DFT results

At the DFT (r2SCAN) level, the (1 0 0) orthorhombic Sr2RuO5 surface in No. 62 (top layer 2 O, then Sr (out of SrRu), O, Ru (out of SrRu) and SrO, from the bulk band edges) shows an ionization potential of 4.60 eV.
At the hybrid DFT (HSE06) level, the (1 0 0) orthorhombic La2Ti2O7 surface in No. 36 (top layer La2Ti2O7, then La2Ti2O7, from the bulk band edges) shows an ionization potential of 6.13 eV.
According to hybrid DFT (HSE06), the (1 0 0) orthorhombic CaSc2S4 surface in No. 62 (top layer Ca, then S, from the bulk band edges) has an ionization potential of 5.44 eV.
At the r²SCAN+U level, the (1 0 5) tetragonal Nd4Ni3O8 surface in No. 139 (top layer O, then Nd, from the bulk band edges) (remark: 4f levels left out) shows an ionization potential of 4.29 eV.
According to hybrid DFT (HSE06), the (0 0 1) tetragonal CuMg2GaS4 surface in No. 121 (top layer a half layer of Mg, then 2 S, from the bulk band edges) has an ionization potential of 7.34 eV.
At the hybrid DFT (HSE06) level, the (0 1 0) orthorhombic Na3POS3 surface in No. 36 (top layer Na2S, then NaS2, from the bulk band edges) shows an ionization potential of 5.83 eV.
According to hybrid DFT (HSE06), the (1 1 0) cubic Sr2GaSbO6 surface in No. 225 (top layer a half layer of O, then Sr2GaSbO2, from the bulk band edges) has an ionization potential of 7.86 eV.
According to DFT (r2SCAN), the (1 1 0) orthorhombic LaOS surface in No. 64 (top layer La, then S, from the bulk band edges) has an ionization potential of 3.37 eV.